First-principles data

NbWS₄ (space group P6̄m2, #187) by r²SCAN -> D(E) averaged from about 0.4 eV below to about 0.4 eV above EF 0.351 states/eV per atom
NbW3Se8 (space group Pmm2) by LDA -> D(E) averaged from about 0.4 eV below to about 0.4 eV above EF 0.262 states/eV per atom
LiMg₂Pt (space group R3̄m, #166), +2% biaxial strain in the (111) plane by PBE -> D(E) averaged from about 0.4 eV below to about 0.4 eV above EF 0.357 states/eV per atom
HfSn₃Se₈ (space group P2/m, #10), S at the Se position (site 3 of 4), substitution level 1/16 by LAK -> D(E) averaged from about 0.4 eV below to about 0.4 eV above EF 0.037 states/eV per atom
PtNi3Si4 (space group Pm) by PBE -> D(E) averaged from about 0.4 eV below to about 0.4 eV above EF 0.283 states/eV per atom
A15 Nb3Pb (space group Pm-3n) by LAK -> D(E) averaged from about 0.4 eV below to about 0.4 eV above EF 1.044 states/eV per atom
B2 AlNi (space group Pm3̄m, #221), Ga at the Al position, substitution level 1/16 by r²SCAN -> D(E) averaged from about 0.4 eV below to about 0.4 eV above EF 0.436 states/eV per atom
Si₆C₅Ge (space group Pmm2, #25), neutral Ge on the C site (site 3 of 3), supercell size: 48 atoms by PBEsol -> D(E) averaged from about 0.4 eV below to about 0.4 eV above EF 0.082 states/eV per atom
CaFeOS (space group P6₃mc, #186), neutral Ca vacancy, supercell size: 32 atoms by PBEsol (remark: not the ground state) -> D(E) averaged from about 0.4 eV below to about 0.4 eV above EF 0.628 states/eV per atom, spin polarisation near the Fermi level -59.23 %, net magnetic moment of the simulation cell (spin only) 32.95 μ_B, largest local spin magnetic moment μ_spin 2.939 μ_B
Zr₂SiGe₃ (space group Cm, #8) by PBEsol -> D(E) averaged from about 0.4 eV below to about 0.4 eV above EF 0.269 states/eV per atom, enthalpy of mixing ΔH_mix from the Cmcm end members ZrGe₂ and ZrSi₂ 10.84 meV/atom
SrHfNi2Bi2 (space group R3m) by PBEsol -> D(E) averaged from about 0.4 eV below to about 0.4 eV above EF 0.239 states/eV per atom
Zr₂CS MAX phase (space group P6₃/mmc, #194), Se at the S position, substitution level 1/8 by revTPSS -> D(E) averaged from about 0.4 eV below to about 0.4 eV above EF 0.234 states/eV per atom
fcc Cu by PBEsol -> D(E) averaged from about 0.4 eV below to about 0.4 eV above EF 0.329 states/eV per atom
TaS₂, neutral S on the Ta site in a sheet, supercell size: 36 atoms by PBEsol -> D(E) averaged from about 0.4 eV below to about 0.4 eV above EF 0.391 states/eV per atom
CrW (space group Pm3̄m, #221) by LDA (remark: doubtful) -> D(E) averaged from about 0.4 eV below to about 0.4 eV above EF 0.595 states/eV per atom, intraband plasma frequency ωp (isotropic average) 5.284 eV, ρ × λ (directional average) 8.698 10⁻¹⁶ Ω m²
Mn₃PtNi₈ (space group P4/mmm, #123) by vdW-DF2 -> D(E) averaged from about 0.4 eV below to about 0.4 eV above EF 0.941 states/eV per atom, spin polarisation near the Fermi level -6.04 %, largest local spin magnetic moment μ_spin 3.329 μ_B
HfZr2N3 (space group P-3m1), C substituting for N (next to 6 Zr), 16.7% C by PBEsol -> D(E) averaged from about 0.4 eV below to about 0.4 eV above EF 0.289 states/eV per atom
TiSi (space group Cmmm), Ge substituting for Si, 25% Ge by WC -> D(E) averaged from about 0.4 eV below to about 0.4 eV above EF 0.647 states/eV per atom
α-Zr (space group P63/mmc), (10-10) surface, 5.5 Å film by PBEsol -> D(E) averaged from about 0.4 eV below to about 0.4 eV above EF 1.780 states/eV per atom
rock-salt HfN (space group Fm3̄m, #225) by optB88-vdW -> D(E) averaged from about 0.4 eV below to about 0.4 eV above EF 0.300 states/eV per atom
IrS2 (space group Pa-3), Ru substituting for Ir, 1 in 8 by PBE (remark: doubtful) -> D(E) averaged from about 0.4 eV below to about 0.4 eV above EF 0.652 states/eV per atom
Nb2CO (space group P-6m2) by PBE -> D(E) averaged from about 0.4 eV below to about 0.4 eV above EF 0.145 states/eV per atom
IrPtGeSi (space group Pm, #6), at a (001) biaxial strain of -1.5%, indices referred to the ordered structure's axes by PBE -> D(E) averaged from about 0.4 eV below to about 0.4 eV above EF 0.182 states/eV per atom
AuCuSnBi (space group P3m1, #156) by SCAN -> D(E) averaged from about 0.4 eV below to about 0.4 eV above EF 0.345 states/eV per atom
Ti₄C₃N (space group R3̄m, #166), neutral Ti vacancy (next to 3 C and 3 N), supercell size: 32 atoms by r²SCAN -> D(E) averaged from about 0.4 eV below to about 0.4 eV above EF 0.191 states/eV per atom
hexagonal Pd₂Ge (space group P6̄2m, #189) by SCAN -> D(E) averaged from about 0.4 eV below to about 0.4 eV above EF 0.233 states/eV per atom
Hf₂TiNb₃N₆ (space group P3m1, #156) by PBE -> D(E) averaged from about 0.4 eV below to about 0.4 eV above EF 0.325 states/eV per atom
AlB2-type TiB₂, neutral C interstitial defect, supercell size: 24 atoms by rSCAN -> D(E) averaged from about 0.4 eV below to about 0.4 eV above EF 0.175 states/eV per atom
α-MoSi2 (space group I4/mmm) by LDA -> D(E) averaged from about 0.4 eV below to about 0.4 eV above EF 0.130 states/eV per atom
GeSiCSn (space group P3m1), neutral Si interstitial, 36-atom cell by AM05 -> D(E) averaged from about 0.4 eV below to about 0.4 eV above EF 0.158 states/eV per atom
FeVN₂Cl₂ (space group P6̄m2, #187) by PBE -> D(E) averaged from about 0.4 eV below to about 0.4 eV above EF 0.369 states/eV per atom, spin polarisation near the Fermi level 7.54 %, largest local spin magnetic moment μ_spin 3.408 μ_B
TaMoN (space group P4/nmm, #129) by PBE -> D(E) averaged from about 0.4 eV below to about 0.4 eV above EF 0.287 states/eV per atom